Within vdW-DF-C09, monoclinic Sb2S3 [C2/m] (-3% biaxial strain in the (001) plane) is found to have a strain energy Es of 11.22 meV per atom and a direction-averaged in-plane stress σip (positive for tension) of -2.667 GPa.